{"compound": "reaction Al(N(CH3)2)3* → Al(N(CH3)2)2* + N(CH3)2* on Al-terminated θ-CuAl2(001) precovered with 2.2 dmap per nm²", "system": "1.83 nm² cell, dmap: 1-dimethylamino-2-propoxide", "method": "RPBE//rev-vdW-DF2", "remark": "the surface itself rearranges; the layer rearranges into a higher form than its reference, and a lower one may exist", "energy of the transition state less that on the clean surface, both relative to the gas [eV]": 2.94}